Calculated properties

Q: What does r2SCAN+rVV10 give for Mn_Ga (q = 0) in tetragonal Ga2CuRh2MnTi2 (P-4m2, No. 115) (32-atom supercell)?
A: The N(E) within ~0.4 eV of EF is 0.396 states/eV per atom, the spin polarization near EF is 7.17 %, the net spin magnetic moment per cell is 4.316 μ_B and the largest local spin magnetic moment μ_spin is 3.897 μ_B.